DFT results

Pb2Si3CGe4 [Cm] was studied in DFT-PBE, where its formation energy from the elements equals 0.34 eV/atom.